DFT results

| compound | symmetry | system | functional | result |
|---|---|---|---|---|
| Pt₃Fe | I4/mmm, no. 139 | ε_biax = +1.5% in the (001) plane | LDA | calculated band-gap energy 0.00 eV |
| PbBi₂SrO₆ | R3, no. 146 | - | LDA+U | harmonic mean of the directional hole effective masses 4.849 m₀ |
| CuThNO | P4/nmm, no. 129 | - | PBEsol | median photon energy of the optical transitions 4.162 eV |
| Ag₃LaO₄ | Pm3̄n, no. 223 | - | PBEsol | ΔH_f -1.14 eV/atom |